According to DFT-r2SCAN, ErMn2Si2 [I4/mmm] has a bulk modulus of 133 GPa.
According to DFT-r2SCAN, Lu2RuO5 [Cm] has a cell volume per atom of 12.1 Å3/atom.
According to DFT-r2SCAN, a Nb3Ni(111) slab [Pm-3n] (spin-paired calculation) has an electron work function of 3.77 eV.
At the DFT-HSE06 level, LiAl3Si2N6 [Pmc21] shows a calculated smallest direct gap of 5.52 eV, a calculated density of 3.18 g/cm^3 and an E_compound − E_competing phases of 37 meV/atom.
According to DFT-HSE06, NiCr2S4 [C2/m] has a calculated smallest direct gap of 1.64 eV.
At the DFT-r2SCAN level, Ba4Sb2O9 [P21/c] shows a net magnetization of 0.00 μB per atom.
At the r2SCAN+U level, Cu4BeO5 [I-4m2] shows a calculated density of 5.74 g/cm^3 and an E_compound − E_competing phases of 22 meV/atom.
According to r2SCAN+U, KFeSiO4 [Cc] has an E_form of -2.43 eV/atom.
At the DFT-r2SCAN level, Y2MoN3 [P-1] shows a calculated density of 6.84 g/cm^3, an E_compound − E_competing phases of 128 meV/atom and a crystal binding energy relative to isolated atoms of 6.11 eV/atom.
At the r2SCAN+rVV10 level, PdZrF8 [Pc] shows an E_form of -2.70 eV/atom.
According to r2SCAN+rVV10, Yb8CoBi3N3 [P4/mmm] has an E_form of -1.16 eV/atom.
At the DFT-r2SCAN level, Au3IrOF4 [P1] shows a calculated density of 10.93 g/cm^3, an E_compound − E_competing phases of 36 meV/atom, a crystal binding energy relative to isolated atoms of 3.57 eV/atom and a density of states at the Fermi level of 0.35 per eV per atom.